DFT results

Q: What does DFT (LDA) give for a neutral W vacancy (next to 2 S and 4 Se) in TaW3S5Se3 [Pm] (24-atom cell, from the pure elements) (remark: doubtful: it includes the strain energy of another functional's geometry)?
A: The E$_f$ is 4.3 eV.